Simulation summary

compound; theory; segregation energy per defect [eV]; grain boundary excess energy [J/m2]; GB excess volume [Å]; specific grain boundary resistance [fΩ m²]
Σ17(410) molybdenum grain boundary with oxygen segregated to interstitial site 1; DFT-r2SCAN; -3.23; 0.9; 0.369; 0.963